Simulation summary

Within DFT (r2SCAN), cubic diamond (carbon) is found to have a C–C distance to the 4 nearest C neighbors of 1.54 Å and a C–C bond-stretching force constant (4 nearest C neighbours) of 13.8 eV/Å².